According to SevenNet-0 (machine-learned potential), MgPb3Sn2S6 (space group P3m1, No. 156) (-0.5% (0001) biaxial strain) has a volume of 24.6 Å³/atom.
According to PBEsol, Pb3SnTe3S (space group Cm, No. 8) has a formation energy of -0.37 eV/atom.